Simulation summary

formula & space group & system & functional & vacuum work function [eV] \\
\hline
NiAuIn$_2$(11-20) slab & P-3m1 & spin polarization neglected & r2SCAN & 4.34 \\